DFT results

HISS run on FeAu4 (I4/mmm, No. 139) finished: calculated band gap = 0.00 eV
r²SCAN+SOC run on CaHf4Zn5 (P4/mmm, No. 123), (110) slab, 9.4 Å slab (remark: doubtful: it includes the strain energy of another functional's geometry) finished: surface energy = 1.53 J/m2
HSE06 run on Sr5Ga5Bi (P-6m2, No. 187), point defect In_Bi, substitution level 1/4 finished: density of states within about 0.4 eV of the Fermi level = 0.240 states/eV per atom
LDA run on GeSbTe3 (R3m, No. 160), nanosheet, 1L (remark: doubtful) finished: work function = 4.94 eV